According to DD-PBE0 on HSE06 geometries, the aluminum-nitrogen pair (Al_B–N_B) in h-BN (at the measured lattice, charge +1, spin 1/2, about C1 symmetry, nucleus: B with 3 N at 1.43 to 1.48 Å, 2.47 Å from the atom with the most spin) has an isotropic hyperfine parameter a for ¹¹B of -3.52 MHz, an axial part b of the boron-11 hyperfine tensor (where A∥ = a + 2b) of 0.84 MHz, a CQ(¹¹B) of 3.47 MHz and a site spin magnetisation (Voronoi-cell integration) of 0.009 electrons.